Computed values

Mg2Ag3In [P-3m1], (11-20) surface, 9.4 Å film | r2SCAN | surface energy 0.83 J/m²
Mg₃Sc₄Al (110) [P4/mmm], 9.9 Å thick film | PBEsol | surface energy 1.25 J/m²
BaSrBiAt (11-20) [R3m], 5.0 Å thick film | r2SCAN | surface energy 0.43 J/m²
beryllium hydride (BeH₂) [I-42d], (110) facet, 8.3 Å thick film | r²SCAN+rVV10 | surface energy 1.04 J/m²
MgLa2Y [C2/m], (100) surface, 13.1 Å film | r2SCAN | surface energy 0.82 J/m²
rutile vanadium dioxide (110), 6.4 Å thick film | MACE-MPA-0 (machine-learned potential) | surface energy 0.48 J/m²
Ta₄MoVC₆ (110) [C2/m], 8.8 Å thick film | PBEsol | surface energy 2.61 J/m²
rubidium calcium chloride (RbCaCl₃) [P4/mbm], (101) facet, 8.7 Å thick film | LAK (remark: doubtful: it includes the strain energy of another functional's geometry) | surface energy 0.41 J/m²
K2IrO4 [C2/m], (001) surface, 5.8 Å film | HSE06 (remark: doubtful: it includes the strain energy of another functional's geometry) | surface energy 0.36 J/m²
Nb₃W₃Mo₂ (010) [Immm], 9.0 Å thick film | HSE12 (remark: doubtful: it includes the strain energy of another functional's geometry) | surface energy 3.19 J/m²
ordered Ta₀.₅Nb₀.₅W (110) [P4/mmm], 11.3 Å thick film | r²SCAN+SOC | surface energy 2.98 J/m²
Y2HfGa2 [P4/mbm], (100) surface, 10.9 Å film | PET-OMAD-S (machine-learned potential) | surface energy 1.47 J/m²
MnTiF6 [Fm-3m], (001) surface, 15.8 Å film | WC (remark: doubtful: it includes the strain energy of another functional's geometry) | surface energy 0.23 J/m²
La₂RhAl₄Ge₂ (100) [I4/mmm], 8.5 Å thick film | HSE06 (remark: doubtful: it includes the strain energy of another functional's geometry) | surface energy 1.25 J/m²
Sc3NiZn2 [P4/mmm], (101) surface, 12.3 Å film | r2SCAN | surface energy 1.57 J/m²
ZrCd₃ (111) [Pm-3m], 10.0 Å thick film | SevenNet-0 (machine-learned potential) | surface energy 0.77 J/m²